Relaxed structures from a DFT study of amorphous Ti36Si54C10; melt-quenched

They can include metastable forms, forms that only their symmetry keeps from distorting, and reference structures, such as a clean host or a free molecule. Many lattices were held, and may come from another functional. Learned potentials proposed many of the starting structures, and made any amorphous part.

A cell of the glass (14 C, 76 Si and 50 Ti atoms), relaxed in PBEsol with its volume free:
140
Lattice="12.5142 0 0 0 12.5142 0 0 0 12.5142" pbc="T T T"
Si 2.621 8.899 0.023
Si 11.087 0.209 0.09
Si 5.506 0.479 0.169
Si 6.27 4.893 0.206
Si 4.855 2.805 0.255
Si 10.583 6.726 0.324
Ti 8.88 4.606 0.429
Ti 0.653 7.364 0.391
Ti 6.79 7.383 0.391
Ti 0.345 10.485 0.534
C 1.857 12.016 0.723
Si 11.47 2.977 0.904
Si 8.937 8.56 0.881
Si 7.965 12.248 0.939
C 3.945 9.861 1.011
Si 9.979 10.661 0.964
Ti 3.094 1.16 1.088
Si 1.106 4.958 1.188
C 5.214 6.162 1.169
Ti 5.845 10.714 1.318
Ti 0.357 0.681 1.748
Si 6.844 2.893 1.724
Ti 9.323 1.941 1.819
Ti 3.86 4.742 1.839
Ti 4.503 8.026 2.059
Ti 11.133 8.627 2.178
Si 1.83 2.853 2.347
Ti 2.675 10.909 2.287
Si 11.97 6.269 2.417
Si 1.118 8.824 2.446
Si 2.336 6.662 2.519
Ti 9.124 6.628 2.604
Si 7.022 8.523 2.598
Si 4.644 12.476 2.825
Si 10.686 4.264 2.904
Ti 6.312 5.776 2.988
Si 12.463 10.898 3.017
Si 8.349 4.058 3.103
Si 7.499 11.033 3.257
Si 12.2 2.431 3.446
Si 11.014 0.328 3.467
C 9.221 0.766 3.462
Si 2.175 0.597 3.596
C 4.968 4.361 3.646
Ti 7.145 1.172 3.693
Ti 4.325 2.418 3.653
C 9.96 8.157 3.808
Ti 0.94 4.728 3.86
Si 3.081 9.067 4.009
Si 5.599 9.697 4.202
Si 10.765 9.795 4.443
C 5.117 0.55 4.57
C 9.391 7.131 4.629
Ti 9.852 2.458 4.763
Si 6.421 3.668 4.788
Ti 11.515 6.976 4.788
Si 4.727 7.44 4.772
Ti 8.298 9.052 4.78
Si 1.601 7.028 4.872
Ti 9.239 11.845 4.923
Ti 0.783 9.583 5.123
Ti 3.654 11.376 5.099
C 3.084 2.8 5.313
Ti 3.849 4.884 5.323
Ti 8.686 5.285 5.254
C 1.969 3.658 5.482
Ti 6.397 11.678 5.621
Si 0.019 2.715 5.702
Si 11.144 4.642 5.736
Si 6.343 6.103 5.796
Si 11.789 11.81 5.798
Si 1.617 0.242 5.987
Si 4.019 1.249 6.042
Si 8 1.223 6.146
Ti 3.011 8.53 6.53
Si 9.666 7.292 6.573
Ti 0.959 5.101 6.661
Ti 6.276 8.787 6.693
C 8.502 8.726 6.82
Si 0.22 7.654 6.887
Si 8.276 10.575 6.929
Si 8.925 3.294 6.974
Ti 10.726 9.644 7.024
Ti 1.899 2.55 7.285
Si 4.71 10.644 7.344
Si 2.299 10.844 7.304
Ti 9.958 0.112 7.465
Si 5.97 1.167 7.486
Ti 6.612 4.173 7.626
Si 12.338 0.951 7.767
Si 4.086 3.915 7.844
Ti 11.248 3.31 8.088
Si 9.03 5.532 8.09
Si 6.712 6.712 8.071
Si 2.205 6.853 8.196
Si 4.564 7.789 8.25
C 0.737 3.896 8.492
Ti 0.949 9.221 8.652
Si 11.952 11.243 8.724
Si 3.718 1.709 8.825
Ti 8.559 8.274 8.841
Ti 6.869 11.45 8.841
Ti 7.948 1.861 8.853
Si 12.411 5.596 8.884
Si 11.172 8 9.049
Ti 1.768 0.014 9.239
C 9.018 0.093 9.249
Si 9.419 10.703 9.192
Si 4.787 5.717 9.263
Si 4.276 11.934 9.381
Ti 2.306 4.72 9.585
Si 0.764 2.414 9.691
C 7.204 3.642 9.701
Ti 3.808 9.521 9.851
Ti 10.975 0.82 10.056
Si 5.913 0.93 10.201
Ti 5.154 3.398 10.179
Si 9.016 3.815 10.21
Ti 10.419 5.863 10.311
Si 6.352 8.188 10.263
Ti 7.206 5.611 10.384
Si 1.95 7.414 10.522
Si 1.456 10.441 10.707
Si 8.255 0.182 10.941
Si 11.402 3.505 10.933
Si 12.254 8.816 11.03
Si 3.095 1.833 11.098
Si 5.828 10.988 11.107
Si 10.787 10.762 11.204
Si 0.47 5.422 11.289
Si 8.77 7.513 11.257
Ti 8.151 10.066 11.433
Si 1.03 0.294 11.729
Ti 7.215 2.515 11.701
Ti 4.34 6.617 11.667
Si 9.662 2.113 11.852
Si 3.185 4.354 11.905
Ti 3.45 11.358 12.016
Si 5.016 9.013 12.111
Ti 1.076 2.95 12.172

A cell of the glass (14 C, 76 Si and 50 Ti atoms), relaxed in PBEsol with its volume free:
140
Lattice="12.4728 0 0 0 12.4728 0 0 0 12.4728" pbc="T T T"
Ti 3.561 1.143 0.104
Ti 9.687 7.665 0.146
Si 6.834 10.578 0.122
Si 4.414 11.212 0.133
Ti 4.507 4.049 0.203
C 9.002 5.555 0.263
Si 10.827 5.274 0.494
Ti 11.495 11.768 0.526
Ti 8.333 0.316 0.596
Si 7.259 8.201 0.577
C 1.444 6.366 0.836
Ti 4.857 8.741 0.781
Si 5.957 1.612 1.006
Si 12.178 3.074 1.025
Si 1.072 0.957 1.246
Si 11.771 8.419 1.536
Si 1.099 10.395 1.611
C 7.792 11.085 1.673
Si 2.628 2.883 1.861
Si 6.604 3.792 1.924
Si 3.955 6.39 1.851
Si 8.649 5.246 2.081
C 11.754 10.306 2.136
Si 10.657 1.169 2.185
Ti 1.897 7.894 2.186
Ti 9.656 10.086 2.156
Ti 0.329 5.442 2.276
Si 8.506 2.337 2.371
Ti 3.422 10.832 2.47
Si 4.235 1.017 2.621
Si 8.474 7.822 2.581
Ti 6.351 6.421 2.718
Ti 6.577 9.713 2.662
Si 4.401 4.207 2.862
C 12.423 7.464 3.074
Ti 10.518 3.685 3.162
Si 4.418 8.438 3.198
Si 7.866 12.128 3.213
Ti 12.376 12.052 3.247
Ti 0.647 2.536 3.541
Ti 10.549 6.648 3.508
C 9.645 8.603 3.849
Si 5.51 11.841 3.849
Si 2.287 0.468 3.922
Ti 6.39 1.742 3.884
Ti 11.621 9.279 4.019
Si 2.086 4.764 4.202
Si 6.342 4.326 4.389
Si 2.383 9.22 4.396
Si 9.887 11.558 4.383
Ti 4.177 6.172 4.463
Si 11.095 1.188 4.689
Si 12.134 4.795 4.654
Si 6.328 8.004 4.751
Si 8.803 2.536 4.883
Ti 3.765 2.64 4.888
Ti 0.914 7.052 4.983
Si 7.203 10.282 4.99
Si 1.026 10.958 5.111
Ti 4.714 10.049 5.324
Si 9.57 4.911 5.368
Si 8.89 8.205 5.516
C 5.157 1.387 5.894
Si 3.756 12.391 5.959
Si 1.497 3.291 6.088
Ti 7.306 6.022 6.061
Si 10.961 6.902 6.102
Ti 1.101 0.764 6.227
Si 3.523 7.928 6.2
Ti 11.384 3.048 6.316
Si 5.001 4.62 6.374
Ti 11.39 11.282 6.419
C 11.431 0.931 6.525
Ti 6.69 2.787 6.478
Si 12.305 8.938 6.477
Ti 6.443 12.302 6.471
Si 8.863 10.601 6.643
Ti 9.336 0.717 6.847
Si 0.192 5.265 7.012
Ti 2.731 5.586 6.986
Ti 2.372 10.118 7.038
Ti 6.642 8.987 7.229
C 4.463 9.318 7.176
Si 9.218 3.03 7.629
Si 5.397 6.613 7.574
Si 1.522 7.672 7.634
Ti 9.978 8.496 7.908
Ti 4.463 1.252 8.039
Ti 10.19 5.37 7.996
Si 2.997 3.442 8.329
Si 7.646 4.569 8.343
Si 0.852 11.676 8.266
Si 7.875 7.072 8.37
Ti 11.616 1.03 8.518
Ti 4.837 10.899 8.473
C 6.161 0.089 8.589
Si 5.409 3.493 8.57
Si 12.394 3.376 8.716
Si 10.352 10.876 8.734
Si 7.534 11.255 8.659
Si 1.772 1.413 8.804
Ti 3.87 8.171 8.811
C 9.524 1.496 8.85
C 2.55 6.571 8.974
Ti 0.162 9.422 9.043
Si 11.932 6.995 9.066
Ti 7.375 1.749 9.237
Si 2.569 10.304 9.721
Ti 1.453 5.048 9.844
Ti 4.211 5.355 9.788
Si 6.035 7.343 9.937
Si 9.627 6.856 10.022
Si 3.357 0.064 10.143
Si 10.41 2.576 10.153
Si 1.743 7.815 10.204
Ti 7.962 9.318 10.365
Si 11.947 11.774 10.428
Ti 9.349 12.465 10.354
Si 10.616 8.896 10.458
Si 11.525 4.907 10.599
Si 5.209 9.563 10.697
Ti 6.075 12.209 10.74
Si 5.146 2.195 10.778
Si 2.763 2.953 10.849
Si 6.443 4.331 10.762
Ti 9.003 4.542 10.766
C 7.674 0.991 11.169
Ti 0.381 1.751 11.173
C 2.952 4.763 11.407
Si 7.739 6.415 11.554
Si 0.063 9.706 11.733
Ti 12.47 7.15 11.861
Ti 1.713 11.618 11.884
Si 8.206 2.592 12.028
Ti 3.02 6.779 12.053
Si 9.544 10.424 12.056
Si 10.558 1.564 12.293
Si 2.619 9.347 12.346
Si 5.548 6.409 12.449
Si 1.386 4.706 12.468

A cell of the glass (14 C, 76 Si and 50 Ti atoms), relaxed in PBEsol with its volume free:
140
Lattice="12.4578 0 0 0 12.4578 0 0 0 12.4578" pbc="T T T"
Ti 4.985 4.882 0.009
Si 10.681 10.348 0.093
Si 3.81 7.665 0.33
Ti 10.207 0.538 0.352
Si 9.196 4.767 0.785
Si 10.693 7.704 0.762
Si 2.515 5.222 0.923
Si 6.171 7.27 0.903
Ti 0.423 1.922 0.958
Si 2.523 10.178 0.977
Ti 7.315 2.67 1.056
Ti 0.275 9.212 1.116
C 1.19 3.868 1.245
Si 8.865 9.552 1.283
Ti 6.485 10.055 1.3
Si 12.338 11.814 1.325
Si 10.378 2.718 1.529
Ti 4.58 2.26 1.62
Ti 11.807 4.885 1.573
Si 8.299 11.902 1.584
C 2.638 1.301 1.651
C 3.879 4.269 1.927
Si 6.18 0.322 2.027
Si 6.828 5.205 2.032
Ti 8.526 7.156 1.956
Si 1.37 7.027 2.107
Si 4.331 9.059 2.273
Si 2.299 3.04 2.506
Ti 3.861 11.768 2.515
Ti 4.205 6.296 2.729
Si 10.858 9.478 2.762
Si 1.443 0.455 2.935
Si 10.376 11.937 2.953
C 12.45 6.243 3.071
Si 6.457 8.259 3.244
Si 1.385 10.457 3.171
Si 11.968 2.947 3.317
Ti 9.125 4.234 3.295
Si 10.607 6.394 3.259
Si 6.581 3.194 3.464
Si 9.878 1.701 3.678
C 5.811 5.049 3.657
Ti 8.478 10.064 3.745
Si 2.689 8.197 3.868
Si 5.951 10.938 3.921
Si 7.959 0.139 4.011
Ti 4.113 3.761 4.163
Ti 0.204 8.057 4.211
Si 3.276 1.116 4.478
Ti 5.67 1.093 4.519
Si 12.204 12.07 4.52
Si 9.999 8.208 4.612
Ti 0.198 4.967 4.675
C 5.064 5.738 4.66
Ti 7.228 6.286 4.803
Si 3.604 10.332 4.819
Si 2.764 5.901 4.882
Ti 0.967 1.858 5.116
C 8.237 4.41 5.156
Ti 4.652 7.788 5.403
Si 9.781 5.552 5.488
Ti 8.382 2.21 5.558
Si 1.068 10.268 5.62
Si 7.044 8.839 5.678
Si 10.996 1.62 5.838
Si 9.941 10.833 5.751
Si 6.057 3.22 5.946
Si 2.206 3.825 5.942
Ti 7.41 11.331 6.213
Si 4.519 12.068 6.339
Si 12.286 6.724 6.4
Si 11.479 9.066 6.443
Si 2.004 8.075 6.494
C 3.258 6.685 6.57
Si 12.224 3.604 6.777
Ti 4.635 5.131 6.768
Ti 9.037 7.801 6.925
Si 2.079 0.41 7.024
Si 6.481 1.124 7.022
Ti 3.952 2.143 6.953
Ti 12.129 11.922 7.012
Si 5.302 9.711 7.115
Si 9.518 0.319 7.234
Ti 7.797 4.659 7.18
Si 6.583 6.99 7.347
C 3.04 3.963 7.574
Ti 2.788 10.343 7.589
Si 9.727 2.871 7.701
Si 10.15 5.465 7.815
Ti 1.733 5.641 7.784
Si 5.858 3.209 8.39
Ti 4.08 7.439 8.431
Ti 10.109 10.314 8.41
Ti 1.607 2.72 8.507
Ti 11.294 7.561 8.544
Si 0.213 9.926 8.717
Ti 5.588 11.862 8.666
Si 11.941 1.385 8.819
Ti 7.275 9.252 8.791
Si 8.042 11.709 8.754
Si 1.586 8.024 9.051
C 9.267 8.462 9.098
Ti 11.705 3.942 9.211
Si 5.951 5.531 9.202
Ti 8.307 6.592 9.405
Si 7.002 1.257 9.548
Si 3.785 1.362 9.475
Ti 3.705 4.258 9.515
Si 4.794 9.597 9.49
Ti 1.348 12.164 9.547
Si 9.166 4.158 9.706
C 1.546 4.743 9.699
Ti 9.645 1.24 9.789
Si 0.234 6.126 10.012
C 10.005 7.732 10.146
Si 3.64 11.523 10.143
C 4.545 6.04 10.338
Ti 6.868 3.452 10.666
Si 9.471 11.27 10.78
Si 1.39 1.777 10.924
Ti 2.625 6.433 10.863
Ti 5.668 7.704 10.926
Si 11.815 0.211 11
Ti 11.85 8.606 10.963
Ti 2.705 9.306 11.002
Si 6.813 10.629 11.013
Ti 10.4 5.985 11.275
Si 11.377 2.716 11.443
Ti 8.693 8.746 11.364
Si 3.875 2.606 11.543
Ti 5.522 0.599 11.632
Ti 0.994 4.167 11.604
Si 0.788 10.794 11.618
Si 7.961 0.558 11.758
Si 9.032 2.79 11.782
Si 7.566 6.027 11.775
C 5.643 2.785 12.278
Si 4.535 10.668 12.286
Ti 2.738 0.186 12.368
Si 0.353 6.723 12.381
